First-principles data

compound & space group & system & method & remark & result \\
\hline
In$_{2}$GaAl$_{3}$N$_{6}$ & R3 & phosphorus-for-nitrogen substitution (site 2 of 4), 1 of 24 replaced & HSE06 & - & calculated largest energy gap near the Fermi level 2.325 eV; calculated energy gap between occupied and unoccupied states 2.325 eV \\
Sr3Ga2As4 & C2/c & neutral As vacancy (site 2 of 2), 36-atom cell & evGW0@r²SCAN & doubtful & calculated largest energy gap near the Fermi level 0.418 eV \\
Rb$_{2}$CdSbH & P2$_{1}$/m & - & r²SCAN & - & calculated largest energy gap near the Fermi level 1.749 eV; calculated energy gap between occupied and unoccupied states 1.749 eV \\
AgC$_{2}$N$_{3}$ & Pnma & bismuth-for-silver substitution, x_Bi = 25% & r²SCAN0 & doubtful & calculated largest energy gap near the Fermi level 1.372 eV; calculated energy gap between occupied and unoccupied states 1.372 eV \\